Computed values

We ran HSE06 ΔSCF on r2SCAN+rVV10 geometries on a surface Hf atom (bonded to 6 O, and to I of the adsorbate; 1.6 Å below the adsorbate-free surface's top heavy atom; one of 3 alike) beside intact adsorbed HfI4 on hydroxylated (-111) face of monoclinic-phase HfO2 bearing 2.3 terminal and 2.3 bridging OH groups per square nanometer (surface concentration Γ = 0.76 nm⁻²) (remark: its lab check passed, but had no case like this; its calibration, in a metal, may not carry over; at best metastable, as a reacted form is lower; a bond of the surface opens; less sure for a transition metal in a compound) and found that its binding energy E_b of the hafnium 4f7/2 level with respect to the vacuum level of the surface without adsorbates (calibrated to one measured line) is 21.51 eV.